{"formula": "Zr2Ta3Si4", "sg": "P21/c", "xc": "r2SCAN", "plasma frequency [eV]": 3.30, "rms Fermi velocity [×10⁵ m/s]": 4.90, "resistivity times mean free path [×10⁻¹⁶ Ω m²]": 23.0, "lowest plasma frequency [eV]": 3.02, "highest plasma frequency [eV]": 3.61, "resistivity times mean free path along best axis [×10⁻¹⁶ Ω m²]": 19.6}
{"formula": "AuLuNi4", "sg": "F-43m, no. 216", "xc": "r2SCAN", "plasma frequency [eV]": 3.20, "rms Fermi velocity [×10⁵ m/s]": 2.35, "resistivity times mean free path [×10⁻¹⁶ Ω m²]": 14.3, "spin polarisation of current [%]": -4}
{"formula": "B2CaRh2", "sg": "Fddd, no. 70", "xc": "r2SCAN", "plasma frequency [eV]": 2.32, "rms Fermi velocity [×10⁵ m/s]": 4.39, "resistivity times mean free path [×10⁻¹⁶ Ω m²]": 41.9, "lowest plasma frequency [eV]": 1.81, "highest plasma frequency [eV]": 2.61, "resistivity times mean free path along best axis [×10⁻¹⁶ Ω m²]": 33.2}
{"formula": "Ni9Ga2As", "sg": "P4/mmm", "xc": "r2SCAN", "plasma frequency [eV]": 1.92, "rms Fermi velocity [×10⁵ m/s]": 1.86, "resistivity times mean free path [×10⁻¹⁶ Ω m²]": 28.8, "lowest plasma frequency [eV]": 0.92, "highest plasma frequency [eV]": 2.26, "resistivity times mean free path along best axis [×10⁻¹⁶ Ω m²]": 20.5}
{"formula": "Pd12Au3Ge", "sg": "P4/mmm", "xc": "r2SCAN", "plasma frequency [eV]": 4.32, "rms Fermi velocity [×10⁵ m/s]": 3.32, "resistivity times mean free path [×10⁻¹⁶ Ω m²]": 10.5, "lowest plasma frequency [eV]": 4.26, "highest plasma frequency [eV]": 4.35, "resistivity times mean free path along best axis [×10⁻¹⁶ Ω m²]": 10.5}
{"formula": "Cu3Ge2Sc3Si", "sg": "P-62m, no. 189", "xc": "r2SCAN", "plasma frequency [eV]": 1.82, "rms Fermi velocity [×10⁵ m/s]": 3.68, "resistivity times mean free path [×10⁻¹⁶ Ω m²]": 56.3, "lowest plasma frequency [eV]": 1.47, "highest plasma frequency [eV]": 2.37, "resistivity times mean free path along best axis [×10⁻¹⁶ Ω m²]": 35.8}
{"formula": "SrMgIn2", "sg": "Pnma", "xc": "r2SCAN", "plasma frequency [eV]": 2.52, "rms Fermi velocity [×10⁵ m/s]": 4.57, "resistivity times mean free path [×10⁻¹⁶ Ω m²]": 39.0, "lowest plasma frequency [eV]": 2.16, "highest plasma frequency [eV]": 2.70, "resistivity times mean free path along best axis [×10⁻¹⁶ Ω m²]": 35.5}
{"formula": "Co3Pt5", "sg": "Cmmm", "xc": "r2SCAN", "plasma frequency [eV]": 5.09, "rms Fermi velocity [×10⁵ m/s]": 4.70, "resistivity times mean free path [×10⁻¹⁶ Ω m²]": 11.0, "lowest plasma frequency [eV]": 4.78, "highest plasma frequency [eV]": 5.29, "resistivity times mean free path along best axis [×10⁻¹⁶ Ω m²]": 10.3}
{"formula": "CeCr2IO8", "sg": "Cmmm, no. 65", "xc": "r2SCAN", "plasma frequency [eV]": 1.70, "rms Fermi velocity [×10⁵ m/s]": 2.91, "resistivity times mean free path [×10⁻¹⁶ Ω m²]": 52.1, "lowest plasma frequency [eV]": 0.41, "highest plasma frequency [eV]": 2.11, "resistivity times mean free path along best axis [×10⁻¹⁶ Ω m²]": 33.1}
{"formula": "HfNi4Si2", "sg": "P42/mnm, no. 136", "xc": "r2SCAN", "plasma frequency [eV]": 3.01, "rms Fermi velocity [×10⁵ m/s]": 2.67, "resistivity times mean free path [×10⁻¹⁶ Ω m²]": 15.8, "lowest plasma frequency [eV]": 2.91, "highest plasma frequency [eV]": 3.20, "resistivity times mean free path along best axis [×10⁻¹⁶ Ω m²]": 14.6}
{"formula": "AlSSe2Y4", "sg": "P2/m, no. 10", "xc": "r2SCAN", "plasma frequency [eV]": 3.50, "rms Fermi velocity [×10⁵ m/s]": 5.73, "resistivity times mean free path [×10⁻¹⁶ Ω m²]": 24.6, "lowest plasma frequency [eV]": 3.16, "highest plasma frequency [eV]": 4.03, "resistivity times mean free path along best axis [×10⁻¹⁶ Ω m²]": 20.3}
{"formula": "Sc3InB4", "sg": "Pmmm", "xc": "r2SCAN", "plasma frequency [eV]": 3.99, "rms Fermi velocity [×10⁵ m/s]": 4.59, "resistivity times mean free path [×10⁻¹⁶ Ω m²]": 15.7, "lowest plasma frequency [eV]": 3.39, "highest plasma frequency [eV]": 4.82, "resistivity times mean free path along best axis [×10⁻¹⁶ Ω m²]": 10.4}
{"formula": "Al2Ni4Zr3", "sg": "C2/m, no. 12", "xc": "r2SCAN", "plasma frequency [eV]": 3.18, "rms Fermi velocity [×10⁵ m/s]": 2.88, "resistivity times mean free path [×10⁻¹⁶ Ω m²]": 15.4, "lowest plasma frequency [eV]": 2.46, "highest plasma frequency [eV]": 3.98, "resistivity times mean free path along best axis [×10⁻¹⁶ Ω m²]": 10.5}
{"formula": "CaLaPdAu", "sg": "Amm2", "xc": "r2SCAN", "plasma frequency [eV]": 3.96, "rms Fermi velocity [×10⁵ m/s]": 4.87, "resistivity times mean free path [×10⁻¹⁶ Ω m²]": 16.2, "lowest plasma frequency [eV]": 2.97, "highest plasma frequency [eV]": 4.52, "resistivity times mean free path along best axis [×10⁻¹⁶ Ω m²]": 13.3}
{"formula": "Ca2Ga2Pd3", "sg": "C2/m, no. 12", "xc": "r2SCAN", "plasma frequency [eV]": 4.25, "rms Fermi velocity [×10⁵ m/s]": 5.80, "resistivity times mean free path [×10⁻¹⁶ Ω m²]": 16.8, "lowest plasma frequency [eV]": 3.22, "highest plasma frequency [eV]": 4.73, "resistivity times mean free path along best axis [×10⁻¹⁶ Ω m²]": 14.1}
{"formula": "CaMg2Pd4Sn", "sg": "R-3m", "xc": "r2SCAN", "plasma frequency [eV]": 5.56, "rms Fermi velocity [×10⁵ m/s]": 8.13, "resistivity times mean free path [×10⁻¹⁶ Ω m²]": 13.3, "lowest plasma frequency [eV]": 4.74, "highest plasma frequency [eV]": 5.93, "resistivity times mean free path along best axis [×10⁻¹⁶ Ω m²]": 11.9}
{"formula": "InMg2Pd5Si2", "sg": "P4/mbm, no. 127", "xc": "r2SCAN", "plasma frequency [eV]": 4.10, "rms Fermi velocity [×10⁵ m/s]": 5.64, "resistivity times mean free path [×10⁻¹⁶ Ω m²]": 17.8, "lowest plasma frequency [eV]": 3.40, "highest plasma frequency [eV]": 5.21, "resistivity times mean free path along best axis [×10⁻¹⁶ Ω m²]": 12.0}
{"formula": "Y4Ag2AuAl", "sg": "R-3m", "xc": "r2SCAN", "plasma frequency [eV]": 3.52, "rms Fermi velocity [×10⁵ m/s]": 4.08, "resistivity times mean free path [×10⁻¹⁶ Ω m²]": 17.3, "lowest plasma frequency [eV]": 3.40, "highest plasma frequency [eV]": 3.58, "resistivity times mean free path along best axis [×10⁻¹⁶ Ω m²]": 16.7}
{"formula": "In3MgPt4Sr2", "sg": "P-4m2, no. 115", "xc": "r2SCAN", "plasma frequency [eV]": 4.56, "rms Fermi velocity [×10⁵ m/s]": 6.52, "resistivity times mean free path [×10⁻¹⁶ Ω m²]": 15.9, "lowest plasma frequency [eV]": 3.85, "highest plasma frequency [eV]": 4.88, "resistivity times mean free path along best axis [×10⁻¹⁶ Ω m²]": 13.5}
{"formula": "Bi2CuPd9", "sg": "P4/mmm, no. 123", "xc": "r2SCAN", "plasma frequency [eV]": 2.66, "rms Fermi velocity [×10⁵ m/s]": 2.48, "resistivity times mean free path [×10⁻¹⁶ Ω m²]": 20.5, "lowest plasma frequency [eV]": 2.63, "highest plasma frequency [eV]": 2.71, "resistivity times mean free path along best axis [×10⁻¹⁶ Ω m²]": 17.9}
{"formula": "GeS", "sg": "Amm2, no. 38", "xc": "r2SCAN+rVV10", "plasma frequency [eV]": 1.37, "rms Fermi velocity [×10⁵ m/s]": 5.51, "resistivity times mean free path [×10⁻¹⁶ Ω m²]": 150, "lowest plasma frequency [eV]": 1.27, "highest plasma frequency [eV]": 1.50, "resistivity times mean free path along best axis [×10⁻¹⁶ Ω m²]": 132}
{"formula": "V3Fe2Al2", "sg": "R-3m", "xc": "r2SCAN", "plasma frequency [eV]": 1.71, "rms Fermi velocity [×10⁵ m/s]": 1.87, "resistivity times mean free path [×10⁻¹⁶ Ω m²]": 34.2, "lowest plasma frequency [eV]": 0.87, "highest plasma frequency [eV]": 2.01, "resistivity times mean free path along best axis [×10⁻¹⁶ Ω m²]": 25.2}
{"formula": "Ga4NiZn", "sg": "I4/mcm, no. 140", "xc": "r2SCAN", "plasma frequency [eV]": 5.81, "rms Fermi velocity [×10⁵ m/s]": 7.62, "resistivity times mean free path [×10⁻¹⁶ Ω m²]": 12.0, "lowest plasma frequency [eV]": 5.00, "highest plasma frequency [eV]": 7.16, "resistivity times mean free path along best axis [×10⁻¹⁶ Ω m²]": 8.61}
{"formula": "Mn5W", "sg": "F-43m, no. 216", "xc": "r2SCAN", "plasma frequency [eV]": 2.54, "rms Fermi velocity [×10⁵ m/s]": 2.16, "resistivity times mean free path [×10⁻¹⁶ Ω m²]": 17.4}
{"formula": "LaNbPO", "sg": "P4/nmm", "xc": "r2SCAN", "plasma frequency [eV]": 3.18, "rms Fermi velocity [×10⁵ m/s]": 4.02, "resistivity times mean free path [×10⁻¹⁶ Ω m²]": 24.1, "lowest plasma frequency [eV]": 0.60, "highest plasma frequency [eV]": 3.87, "resistivity times mean free path along best axis [×10⁻¹⁶ Ω m²]": 16.6}
{"formula": "B4PrRu4", "sg": "I41/acd, no. 142", "xc": "r2SCAN", "plasma frequency [eV]": 2.34, "rms Fermi velocity [×10⁵ m/s]": 1.74, "resistivity times mean free path [×10⁻¹⁶ Ω m²]": 16.9, "lowest plasma frequency [eV]": 1.58, "highest plasma frequency [eV]": 2.64, "resistivity times mean free path along best axis [×10⁻¹⁶ Ω m²]": 13.4}
{"formula": "AlRu6Ti5", "sg": "Immm, no. 71", "xc": "r2SCAN", "plasma frequency [eV]": 3.70, "rms Fermi velocity [×10⁵ m/s]": 5.85, "resistivity times mean free path [×10⁻¹⁶ Ω m²]": 22.1, "lowest plasma frequency [eV]": 3.43, "highest plasma frequency [eV]": 4.01, "resistivity times mean free path along best axis [×10⁻¹⁶ Ω m²]": 18.9}
{"formula": "NiPt6Si2", "sg": "C2/m, no. 12", "xc": "r2SCAN", "plasma frequency [eV]": 4.63, "rms Fermi velocity [×10⁵ m/s]": 5.06, "resistivity times mean free path [×10⁻¹⁶ Ω m²]": 12.7, "lowest plasma frequency [eV]": 4.17, "highest plasma frequency [eV]": 4.98, "resistivity times mean free path along best axis [×10⁻¹⁶ Ω m²]": 10.9}
{"formula": "S2SbSc4", "sg": "Cmcm, no. 63", "xc": "r2SCAN", "plasma frequency [eV]": 2.13, "rms Fermi velocity [×10⁵ m/s]": 3.18, "resistivity times mean free path [×10⁻¹⁶ Ω m²]": 35.9, "lowest plasma frequency [eV]": 1.78, "highest plasma frequency [eV]": 2.44, "resistivity times mean free path along best axis [×10⁻¹⁶ Ω m²]": 27.3}
{"formula": "Zn4TlP3", "sg": "R-3m", "xc": "r2SCAN", "plasma frequency [eV]": 1.22, "rms Fermi velocity [×10⁵ m/s]": 4.25, "resistivity times mean free path [×10⁻¹⁶ Ω m²]": 149, "lowest plasma frequency [eV]": 0.96, "highest plasma frequency [eV]": 1.62, "resistivity times mean free path along best axis [×10⁻¹⁶ Ω m²]": 88.8}
{"formula": "Cu4GaTe5", "sg": "R3m", "xc": "r2SCAN+rVV10", "plasma frequency [eV]": 3.58, "rms Fermi velocity [×10⁵ m/s]": 4.70, "resistivity times mean free path [×10⁻¹⁶ Ω m²]": 19.1, "lowest plasma frequency [eV]": 1.93, "highest plasma frequency [eV]": 4.17, "resistivity times mean free path along best axis [×10⁻¹⁶ Ω m²]": 14.4}
{"formula": "AuCuZn2", "sg": "Pmmn, no. 59", "xc": "r2SCAN", "plasma frequency [eV]": 8.56, "rms Fermi velocity [×10⁵ m/s]": 12.6, "resistivity times mean free path [×10⁻¹⁶ Ω m²]": 8.70, "lowest plasma frequency [eV]": 8.14, "highest plasma frequency [eV]": 9.09, "resistivity times mean free path along best axis [×10⁻¹⁶ Ω m²]": 7.83}